Calculated properties

trigonal Zr6AuBi2 in P31m | r²SCAN | lattice constant a 7.910 Å | lattice constant c 3.834 Å
CaPd2O4 in I41/a, neutral Ca-on-Pd antisite, 28-atom cell, from the pure elements | GGA-PBEsol (remark: doubtful: it relaxed to a cell whose proportions differ from the given one's by over 8%) | formation energy -3.07 eV
monoclinic InMnI3 in C2/m | GGA-PBEsol (remark: not the ground state) | hole mass (harmonic mean over directions) 0.544 m_e | shear modulus (Hill average) 5.11 GPa | Young's modulus (Hill average) 13.23 GPa | largest spin moment on one atom 4.324 μB | Poisson's ratio (Hill average) 0.296 | longitudinal speed of sound in a polycrystal 1.907 km/s
orthorhombic Zr4PN2 in Cmcm, V_P×, 28-atom supercell, elemental reference states | BEEF-vdW (remark: doubtful: it includes the strain energy of another functional's geometry) | formation energy 3.11 eV